Calculated properties

Crystal; System; Functional; Remark; Result
InP; gold atom occupying an indium lattice site (AuIn), defect conc. 1E20/cm³, zero charge, 2 unpaired e⁻; PBEsol (partly with r2SCAN force constants) + T-matrix and Boltzmann transport; "the same calculation in r2SCAN missed its lab check; leaves out scattering by the defect's spin or reorientation; from a small supercell, whose images affect the defect strongly; sensitive to a small gap between the defect's levels"; "mean phonon-defect scattering rate at 0.5 THz (mass perturbation only) 0.034 ns⁻¹; mean phonon-defect scattering rate at 1 THz (mass perturbation only) 1.2 ns⁻¹; mean phonon-defect scattering rate at 1.5 THz (mass perturbation only) 33 ns⁻¹; mean phonon-defect scattering rate at 2 THz (mass perturbation only) 15 ns⁻¹; mean phonon-defect scattering rate at 3 THz (mass perturbation only) 2.1 ns⁻¹"
dissociation of adsorbed CCHCH2CHCCH2CH2CO into adsorbed CCHCH2CHCCHCH2CO and H on Ir(111); -; harmonic transition-state theory on r2SCAN+rVV10//rev-vdW-DF2; the same calculation in rev-vdW-DF2 missed its lab check on barriers; "log10 k_fwd (s⁻¹) at 200 °C 4.1; log10 k_fwd (s⁻¹) at 300 °C 5.7; log10 k_fwd (s⁻¹) at 400 °C 6.8; common logarithm of the rate constant of the back reaction in s⁻¹ per site, at 300 °C and unit coverages 3.0"